{"formula": "monoclinic Na4Ca2SnP4", "sg": "Cc, #9", "xc": "r2SCAN+rVV10 shifted to the HSE06 gap", "refractive index at long wavelengths": 2.58, "electronic permittivity": 6.64, "refractive index at 589 nm": 2.89, "birefringence at long wavelengths": 0.063, "birefringence at 589 nm": 0.079, "onset of direct absorption at 1 per μm [eV]": 1.86}
{"formula": "C12H8AgN2O4", "sg": "P21/c", "xc": "HSE", "calculated least direct gap [eV]": 2.30}
{"formula": "trigonal CsKUF6", "sg": "P312, #149", "xc": "HSE", "sizes of the largest moments within atomic spheres (U) [μB]": 1.66}
{"formula": "rhombohedral IrPt2Sn4", "sg": "R-3m, #166", "xc": "r²SCAN", "states at the Fermi level per eV per atom of its element (Ir 5d)": 0.45, "states at the Fermi level per eV per atom of its element (Pt 5d)": 0.22, "states at the Fermi level per eV per atom of its element (Sn 5s)": 0.068, "states at the Fermi level per eV per atom of its element (Sn 5p)": 0.24}
{"formula": "orthorhombic NaSr2BiS4", "sg": "Imma, #74", "xc": "r2SCAN+rVV10", "quadrupole coupling size (Bi) [MHz]": 214, "highest NQR line (Bi) [MHz]": 35.6}
{"formula": "orthorhombic La7Pt5Ag", "sg": "Cmcm, #63", "xc": "r²SCAN", "states at Fermi level with spin-orbit coupling [per eV per atom]": 0.67}
{"formula": "aluminate sodalite Cd4Al6O12S", "xc": "r2SCAN shifted to the HSE06 gap", "refractive index at long wavelengths": 1.72, "electronic permittivity": 2.96, "refractive index at 589 nm": 1.75, "Abbe number": 33, "onset of direct absorption at 1 per μm [eV]": 4.45, "calculated onset above band gap [eV]": 0.09}
{"formula": "CaPtP", "sg": "P213", "xc": "r²SCAN", "permittivity at 633 nm (ε1)": 7.0, "permittivity at 633 nm (ε2)": 14}